DFT results

compound & symmetry & case & method & result \\
\hline
ordered Rb$_{0.5}$Na$_{0.5}$ZnSb & P$\bar{3}$m1 & - & GAM & bulk modulus 22 GPa \\
stannite-type Cu$_2$ZnGeSe$_4$ & - & uniaxial strain ∥ [100]: -2.4% & PET-MAD-S 1.6 (machine-learned potential) & energy relative to the unstrained cell 1.783 meV/atom; uniaxial stress, positive in tension -1.047 GPa \\